First-principles data

According to r2SCAN meta-GGA, a (1 1 1) slab of perovskite-type YRh₃B (Pm3̄m, no. 221) has a work function of 4.51 eV.
At the r2SCAN meta-GGA level, rhombohedral magnesium hafnium oxide MgHfO₃ (R3c, no. 161) shows a mass density of 7.33 g cm⁻³, an energy above the convex hull of competing phases of 32 meV atom⁻¹ and a cohesive energy E_c of 6.76 eV/atom.
According to G0W0 from r²SCAN, MgS (F-43m) has a calculated G₀W₀ gap of 5.59 eV.
At the DFT (PBEsol) level, monoclinic Zr₈C₃N₄ (C2/m, no. 12) shows a mass density of 6.99 g cm⁻³, an energy above the convex hull of competing phases of 23 meV atom⁻¹ and a total DOS at the Fermi energy of 0.18 per eV per atom.
According to r2SCAN meta-GGA, tetragonal lithium nickel germanide LiNi₄Ge₂ (P4₂/mnm, no. 136) has a shear elastic modulus of 51 GPa and a Young's modulus of 138 GPa.
At the r²SCAN+rVV10 level, the neutral silver vacancy in tetragonal Ag₂BeSiTe₄ (I4̄, no. 82) shows a ΔM_tot per vacancy of 0.00 Bohr magnetons.
At the r2SCAN meta-GGA level, Pt4Cu3Sb (I4/mmm) shows a net magnetization of 0.00 Bohr magnetons per atom.
At the r2SCAN meta-GGA level, monoclinic RbC₄O₃N₂H₄I (P2₁/c, no. 14) shows a net magnetization of 0.00 Bohr magnetons per atom.
According to r2SCAN meta-GGA, the neutral scandium vacancy in orthorhombic intermetallic Sc₅Rh₂In₄ (Pbam, no. 55) (μ_Sc at the Sc-rich limit) has an energy of formation of 1.72 eV.
At the DFT (PBEsol) level, the (10-2) surface of SrBiVO5 (P-1) shows an ionization potential (IP) of 6.52 eV.
At the r²SCAN+U level, h-MnInO₃ (P6₃cm, no. 185) (element: O, face: (1 0 0)) shows a formation energy of a surface O vacancy of 3.07 eV.
At the r2SCAN meta-GGA level, orthorhombic calcium zinc silicide Ca₃Zn₄Si₄ (Immm, no. 71) shows a volume per atom of 19.4 Å^3/atom.